compound	space group	case	theory	strain energy per atom [meV/atom]	uniaxial stress (tension positive) [GPa]
Zn2HgBe2Se5	R3m	-0.75% uniaxial strain along [11-20]	PET-OMat-S (machine-learned potential)	0.276	-0.531